r2SCAN+rVV10 predicts that Sr2SiSe4 in P21/m has a ΔE(VB1–VB2) of 0.19 eV.
r2SCAN gives AgAlSi2O6 in C2/c a ΔE(VB1–VB2) of 0.32 eV.
r2SCAN+rVV10 predicts that C4H14Cl2N2Pd in P21/c has a ΔE(VB1–VB2) of 0.00 eV.
r2SCAN+rVV10 predicts that Cs2NaLi2I5 in C2/m has a ΔE(VB1–VB2) of 0.08 eV.